hydroxylated (101) face of α-cristobalite (SiO2) bearing 4.9 Q³ silanols per nm², etch step (*O)SiF3 + FNO(g) → *ONO + SiF4(g) (FNO breaking the last Si-O back bond; once the site has reacted with 2 HF), 1.63 nm² cell; HSE06-D3(BJ)//r2SCAN+rVV10 with a CCSD(T) cluster correction (remark: r2SCAN+rVV10 missed its lab check on barriers; a lower path may exist; the saddle may be that of another motion); activation barrier relative to the adsorbed reactants: 0.61 eV; transition-state energy relative to the separated reactants: 0.15 eV; activation energy of the reverse reaction starting from the adsorbed products: 0.37 eV